First-principles data

Within MACE-MPA-0 (machine-learned potential), Li₂YAsO₄ [#10] is found to have a lowest optical phonon at the zone centre (negative if imaginary) of -271.5 cm⁻¹.
the nickel tantalum chloride NiTa₂Cl₁₂ [#2] (ε = -3.6% along [100], all other strain components zero) was studied in rVV10, where its computed band gap equals 1.27 eV.
Within PBEsol+D3(BJ), Mg₄In₃Ga intermetallic [#123] is found to have a formation energy of -0.15 eV/atom.
Within GGA-PBEsol, IrMn₂Al₃ intermetallic [#123] is found to have a formation energy of -0.46 eV/atom.